- anatase TiO2, point defect H_O: DD-RSH-CAM d_NN(H–Ti) at q = +1 2.05 Å, displacement of H from the lattice site in charge state +1 0.07 Å
- tetragonal TiBaO3 (P4mm), point defect H_O, site 1b, first coordination shell 2 × Ti, average site–Ti distance 2.05 Å: r²SCAN (remark: the perfect host is probably unstable at 0 K) d_NN(H–Ti) at q = 0 2.05 Å, displacement of H from the lattice site in charge state 0 0.02 Å